First-principles data

transition-state theory on rev-vdW-DF2//r2SCAN+rVV10 (no better than guessing on published processes) predicts that the initial uptake of tetrakis(dimethylamido)molybdenum after the inhibitor acetic acid (100 Pa; a layer with a one-molecule gap in each cell wherever it stays) on bare W(110) versus amorphous Si3N4 with 4.3 NH2 and 4.3 NH per nm² (precursor at 10 Pa) (remark: this method missed its lab check on sticking probabilities; first steps on ideal surfaces, not a film's selectivity; one patch of a glass that a learned potential made; the reference surface relaxed to a lower form; the slab has a lower form; this approach missed its lab check on selectivity; uptake on Si3N4 may be too low; uptake on W(110) is rough) has a log10 uptake rate on W(110) minus log10 uptake rate on Si₃N₄ at 150 °C of -11.1, a log10 uptake rate on W(110) minus log10 uptake rate on Si₃N₄ at 250 °C of -9.2 and a log10 uptake rate on W(110) minus log10 uptake rate on Si₃N₄ at 350 °C of -7.9.